First-principles data

According to rev-vdW-DF2, CHNH/Ru(101̄5) has a net Bader charge on the adsorbate of -0.69 e, a work function change on adsorption (one adsorbate per 1.35 nm²) of -0.30 eV and a highest harmonic wavenumber of the adsorbate of 3330 cm-1.
According to rev-vdW-DF2, adsorbed HCOOH on Mo(110) with preadsorbed Cl at 5.3 atoms/nm² (1.12 nm² cell) (remark: the layer rearranges into a higher form than its reference, and a lower one may exist) has a net Bader charge on the adsorbate of -0.96 e, a work function change on adsorption of -0.19 eV and a highest harmonic wavenumber of the adsorbate of 3449 cm-1.
At the r2SCAN+rVV10 level, HfCp2Me2 adsorbed on α-cristobalite SiO2(101) with 4.9 single silanols per nm² (coverage 0.61 per nm², intact) shows a net Bader charge on the adsorbate of 0.03 e and a vacuum level shift on adsorption of -0.02 eV.
At the r2SCAN+rVV10 level, AlCl3 adsorbed on bare amorphous Al2O3 (coverage 0.90 per nm², intact) (remark: partly dissociated, with a bond stretched by over 18%; one small patch, and a learned potential made the glass; a bond of the surface opens) shows a net Bader charge on the adsorbate of 0.02 e and a vacuum level shift on adsorption of 0.24 eV.